Computed values

scalar-relativistic MP2 gives an isolated pair of neutral Co and Sb atoms (lowest electronic state found, relative to the separate atoms) (remark: not checked against measurements; less sure, as one determinant describes the pair poorly) an interaction energy at a separation of 1.2 Å of 61.82 eV. scalar-relativistic r²SCAN gives a free pair of neutral krypton and tungsten atoms (lowest-energy state found, with respect to the isolated atoms) (remark: not checked against measurements; lacks spin-orbit coupling, which matters here) an interaction energy at a separation of 1.1 Å of 144.1 eV, an interaction energy at a separation of 1.2 Å of 94.87 eV, an interaction energy at a separation of 1.3 Å of 63.72 eV, an interaction energy at a separation of 1.4 Å of 42.96 eV, an interaction energy at a separation of 1.5 Å of 28.84 eV and an interaction energy at a separation of 1.6 Å of 19.41 eV.